First-principles data

r2SCAN run on TlHPO3 (P21/c) finished: energy separation ΔE to the next valence band = 0.00 eV
r2SCAN run on Cs2BaZnF6 (Fm-3m) finished: energy separation ΔE to the next valence band = 0.00 eV
r²SCAN+rVV10 run on Cs2ZnBr4 (caesium tetrabromozincate) (P2_1/m, #11) finished: energy separation ΔE to the next valence band = 0.01 eV
r²SCAN+rVV10 run on C18H54B2P2Si4 (P-1, #2) finished: energy separation ΔE to the next valence band = 0.14 eV
r²SCAN+rVV10 run on N2H4·H2O (P3_121, #152) finished: energy separation ΔE to the next valence band = 0.11 eV
r2SCAN run on CaTi(SO4)3 (R3c, #161) finished: energy separation ΔE to the next valence band = 0.00 eV
r2SCAN run on LiCuZrS3 (P2_1/m, #11) finished: energy separation ΔE to the next valence band = 0.26 eV
r²SCAN+rVV10 run on KIF (I4/mmm) finished: energy separation ΔE to the next valence band = 1.33 eV
r2SCAN run on CsK2CuO2 (Pnnm, #58) finished: energy separation ΔE to the next valence band = 0.00 eV
r2SCAN run on BeInAlS4 (I-4, #82) finished: energy separation ΔE to the next valence band = 0.00 eV
r2SCAN run on Sr3Ta2O8 (C2/c) finished: energy separation ΔE to the next valence band = 0.02 eV
r2SCAN run on YF3 (yttrium(III) fluoride) (P6_3/mmc, #194) finished: energy separation ΔE to the next valence band = 0.18 eV
r²SCAN+rVV10 run on C23H40N2O5 (P1, #1) finished: energy separation ΔE to the next valence band = 0.28 eV
r²SCAN+rVV10 run on Ag2PbCdCl6 (R-3, #148) finished: energy separation ΔE to the next valence band = 0.00 eV
r2SCAN run on cubic disilver oxide finished: energy separation ΔE to the next valence band = 0.00 eV
r²SCAN+rVV10 run on Rb2ZnSe2 (Ibam) finished: energy separation ΔE to the next valence band = 0.00 eV